Calculated properties

Ba2IrO5 (space group Pnma, No. 62); r²SCAN+rVV10; density: 7.66 g/cm³; energy above competing phases: -22 meV/atom; cohesive energy: 5.42 eV/atom